Task: estimate the DFT-r2SCAN result for Al₆Au₂Pt [Immm, #71].
Answer: 5d-projected electron count per Pt site in the occupied bands 9.0, occupied Pt 5d band centre relative to EF -4.52 eV, 5d-projected electron count per Au site in the occupied bands 9.5, occupied Au 5d band centre relative to EF -6.20 eV, 3p-projected electron count per Al site in the occupied bands 2.1 and occupied Al 3p band centre relative to EF -3.78 eV

Task: estimate the DFT-r2SCAN result for Co₃NiSe₄ [P4̄3m, #215].
Answer: volume per atom 19.8 Å³/atom

Q: What does DFT-r2SCAN give for GaHfInSc [P4mm, #99]?
A: The mean atoms-in-molecules (AIM) charge on Sc is 1.26 e, the mean atoms-in-molecules (AIM) charge on Hf is 0.88 e, the mean atoms-in-molecules (AIM) charge on In is -0.92 e and the mean atoms-in-molecules (AIM) charge on Ga is -1.22 e.

Q: What does DFT-r2SCAN give for Ir₃La₂MnP₄ [P4̄m2, #115]?
A: The shear modulus is 73.0 GPa, the tensile modulus is 189 GPa, the Poisson's coefficient ν is 0.29, the density is 9.93 g/cc, the K is 153 GPa and the universal elastic anisotropy (AU) is 0.12.

Task: estimate the r2SCAN+rVV10 result for AsP₂Sr₃ [P6̄2m, #189].
Answer: mean Sr Bader volume 20.7 Å3, mean As Bader volume 38.8 Å3 and mean P Bader volume 36.5 Å3

Task: estimate the DFT-r2SCAN result for Ba₂ClH₂IO₂ [P3m1, #156].
Answer: main component Vzz of the EFG tensor at I 10.7 ×10²¹ V/m², I quadrupolar asymmetry parameter ηQ 0.00, abs(CQ) for I 177 MHz, highest-frequency I NQR line 53.2 MHz, main component Vzz of the EFG tensor at Cl 0.73 ×10²¹ V/m² and Cl quadrupolar asymmetry parameter ηQ 0.00

Q: What does DFT-r2SCAN give for SrPtCuSb2 [P4/nmm]?
A: The abs(CQ) for Cu is 4.45 MHz and the highest-frequency Cu NQR line is 2.23 MHz.

Task: estimate the r2SCAN+U result for Y2CoF8 [C2/m].
Answer: energy above the ground-state hull 52 meV atom⁻¹ and density 4.45 g/cc

Task: estimate the DFT-r2SCAN result for AuInLa [P6̄2m, #189].
Answer: mean atoms-in-molecules (AIM) charge on La 1.51 e, mean atoms-in-molecules (AIM) charge on Au -1.46 e and mean atoms-in-molecules (AIM) charge on In -0.05 e

Q: What does DFT-r2SCAN give for Zr3RhPd2 [Cmmm]?
A: The mean Zr Bader volume is 14.4 Å3, the mean Rh Bader volume is 23.1 Å3 and the mean Pd Bader volume is 21.8 Å3.

Task: estimate the r2SCAN+rVV10 result for CsCd3Br7 [C2/m].
Answer: effective hole mass parallel to b 0.90 m₀, hole effective mass along [101] 1.2 m₀ and hole effective mass at 20° from [101̄] 5.2 m₀

Q: What does DFT-r2SCAN give for Rb₂Cu(H₂P₂O₇)₂·2H₂O [P1̄, #2]?
A: The pressure derivative of the band gap is -258 meV/GPa, the theoretical dE_g/d ln V is 4.39 eV, the theoretical logarithmic volume derivative of the minimum direct bandgap is 4.35 eV and the K is 17.0 GPa.

Task: estimate the r2SCAN+rVV10 result for NiPS₄ [C2/m, #12].
Answer: μ0M 0.11 T and spin polarization of the density of states at the Fermi level 87 %

Q: What does DFT-r2SCAN give for F₆KPt [R3̄, #148]?
A: The absorption cross section per unit volume of a small sphere in water from 400 to 700 nm is 9.9 μm²/μm³ and the absorption cross section per unit volume of a small sphere in water from 700 to 1350 nm is 0.13 μm²/μm³.

Q: What does r2SCAN+U give for MnO₄V [Cm, #8]?
A: The mean atoms-in-molecules (AIM) charge on Mn is 1.89 e, the mean atoms-in-molecules (AIM) charge on V is 2.35 e and the mean atoms-in-molecules (AIM) charge on O is -1.06 e.

Task: estimate the DFT-r2SCAN result for CoCuNi₄ [P4/mmm, #123].
Answer: 3d-projected electron count per Co site in the occupied bands 7.7, occupied Co 3d band centre relative to EF -2.90 eV, 3d-projected electron count per Ni site in the occupied bands 8.8, occupied Ni 3d band centre relative to EF -2.19 eV, 3d-projected electron count per Cu site in the occupied bands 9.7 and occupied Cu 3d band centre relative to EF -3.04 eV

Q: What does DFT-r2SCAN give for Ca₃GaPt₃ [Cmcm, #63]?
A: The mean Ca Bader volume is 14.1 Å3, the mean Pt Bader volume is 30.7 Å3 and the mean Ga Bader volume is 19.0 Å3.

Task: estimate the r2SCAN with spin–orbit coupling result for BiGeO₆Sb [P312, #149].
Answer: spin-splitting energy ΔE (VB) 0.00 meV, conduction band spin-splitting energy 6 meV and conduction-band spin-splitting coefficient α 0.21 eV Å

Q: What does DFT-r2SCAN give for Ag₅MgSc₆ [Immm, #71]?
A: The real part of the dielectric function at 633 nm is -1.5 and the ε2 at 633 nm is 9.0.

Task: estimate the DFT-r2SCAN result for Cr₄NbSc [F4̄3m, #216].
Answer: absorption cross section per unit volume of a small sphere in water from 400 to 700 nm 10 μm²/μm³ and absorption cross section per unit volume of a small sphere in water from 700 to 1350 nm 3.1 μm²/μm³

Q: What does DFT-r2SCAN give for MgInRhO4 [P4122]?
A: The mh (∥ ab) is 2.6 m₀ and the hole effective mass along [001] is 7.5 m₀.

Task: estimate the DFT-r2SCAN result for CrW₃ [Fm3̄m, #225].
Answer: interband part of Im ε(ω) at a photon energy of 0.5 eV 66, interband part of Im ε(ω) at a photon energy of 0.75 eV 59, interband part of Im ε(ω) at a photon energy of 1 eV 76, interband part of Im ε(ω) at a photon energy of 1.25 eV 41, interband part of Im ε(ω) at a photon energy of 1.5 eV 32 and interband part of Im ε(ω) at a photon energy of 2 eV 25

Q: What does DFT-r2SCAN give for Ga₂Mg₃Sr₂ [C2/m, #12]?
A: The volume per atom is 27.4 Å³/atom.

Task: estimate the DFT-r2SCAN result for CrIr₉V₂ [P4/mmm, #123].
Answer: formation enthalpy -0.43 eV atom⁻¹